At the PBEsol level, GaYCu$_{2}$S$_{4}$ [I$\bar{4}$, tetragonal] shows an E$_{form}$ of -0.91 eV/atom.
According to PBE+D3, SnHgCu$_{2}$S$_{4}$ [Pmn2$_{1}$, orthorhombic] (remark: doubtful: it includes the strain energy of another functional's geometry) has an E$_{form}$ of -0.34 eV/atom.
According to RPBE, SnMnNSb [P3m1, trigonal] (remark: doubtful: it includes the strain energy of another functional's geometry) has an E$_{form}$ of 0.34 eV/atom.
According to PBE, Ge$_{4}$HfSnO$_{8}$ [P2/m, monoclinic] (remark: doubtful: it includes the strain energy of another functional's geometry) has an E$_{form}$ of -1.67 eV/atom.
At the r2SCAN level, SnMgSb$_{2}$ [Ima2, orthorhombic] (remark: doubtful: it includes the strain energy of another functional's geometry) shows an E$_{form}$ of -0.03 eV/atom.
According to r2SCAN, AlLuLa$_{2}$O$_{6}$ [R3, rhombohedral] has an E$_{form}$ of -3.54 eV/atom.
According to AM05, Al$_{2}$GaInP$_{4}$ [P$\bar{4}$m2, tetragonal] has an E$_{form}$ of -0.40 eV/atom.
At the MACE-MPA-0+D3(BJ) (machine-learned potential) level, HfZrTi2O8 [Cmm2] shows an E$_{form}$ of -3.40 eV/atom.